When a neutral vacancy on the Li sublattice (site 4 of 4) in Li6Cl5Br in P2/m, No. 10 (24-atom simulation cell, with respect to the elemental phases) is calculated with PBE+D3(BJ), the energy of formation is 4.8 eV.
We ran SevenNet-l3i5 (machine-learned potential) on MgCdHg3ZnTe6 in P1, No. 1 and found that its average volume per atom is 35 A^3/atom.
We ran GGA-PBE on the (100) surface of Cs2TiBrICl4 in I4mm (3.7 Å film) and found that its ionization potential (IP) is 6.1 eV.
When Al2PAs in P3m1 is calculated with r²SCAN, the lattice constant a is 3.935 Å and the unit-cell parameter c is 19.42 Å.
When zinc-blende Si0.5Ge0.5 is calculated with GLLB-SC, the computed min. direct gap is 2.011 eV.
When the (111) surface of L12 Fe3Pt in Pm-3m (4.2 Å film) is calculated with GGA-PBE (remark: doubtful), the spin polarization P close to the Fermi level is -59.58 %.
When a FeSi-type RuSi(0 0 1) slab in P213, No. 198 (4.7 Å slab) is calculated with GGA-PBE, the work function is 4.5 eV.
We ran DFT-LDA on the (110) surface of rock-salt ZrN in Fm-3m (9.7 Å film) (remark: doubtful: it includes the strain energy of another functional's geometry) and found that its surface formation energy is 3.1 J m⁻².